Simulation summary

| Compound | Symmetry | System | Functional | ε_s | expt. |
|---|---|---|---|---|---|
| cubic NaAg₃TiS₄ | P4̄3m | - | DFT-r2SCAN | 7 | - |
| LaLuO3 | Pnma | -2% uniaxial strain along [100] | DFT-PBEsol | 36 | unstrained LaLuO3 (perovskite, Pnma): static permittivity = 22 (single crystal) |